First-principles data

Al2FeIr2PdTi2 in P-4m2, Ag-on-Ir substitution (8-fold site), site fraction 1/8 | PBEsol | substitution energy: 2.4 eV
A15 AlNb3 in Pm-3n, Cu-on-Nb substitution, site fraction 1/24 | PBEsol | substitution energy: 0.3 eV
VRh3 in Pm-3m, Ag substituting for Rh, 1 in 24 | rev-vdW-DF2 (remark: doubtful: it includes the strain energy of another functional's geometry) | substitution energy: 1.6 eV
Pd6S in P-31c, Ni-on-Pd substitution, site fraction 1/36 | PBEsol | substitution energy: 0.3 eV
Mo3Nb2Ti in P4/mmm, Hf-on-Nb substitution, site fraction 1/8 | r2SCAN | substitution energy: 0.5 eV
NaMgSb in P4/nmm, Ag substituting for Mg, 1 in 16 | r2SCAN+SOC (remark: doubtful: it includes the strain energy of another functional's geometry) | substitution energy: 1.3 eV
CaS4Sn3 in Cmmm, As-on-S substitution (next to 2 Ca and 4 Sn), site fraction 1/16 | SevenNet-l3i5 (machine-learned potential) (remark: doubtful: the cells may differ in a second way, such as a distortion that only some of them made, so their differences needn't come from the stated change) | substitution energy: 1.0 eV
B2BiFO4 in P32, In-on-B substitution (next to 1 F and 3 O), site fraction 1/6 | HSE06 | substitution energy: 3.7 eV